{"compound": "PaOBr3", "space_group": "C2/m, no. 12", "system": "+3.6% shear strain between [100] and [010]", "method": "r2SCAN+D3(BJ)", "total energy per atom referenced to zero strain [meV per atom]": 0.531, "shear stress component [GPa]": 0.159}
{"compound": "m-HfO2", "system": "-1.5% biaxial strain in the (001) plane", "method": "MACE-MPA-0 (machine-learned potential)", "total energy per atom referenced to zero strain [meV per atom]": 6.492, "mean in-plane normal stress in the tension-positive convention [GPa]": -5.937}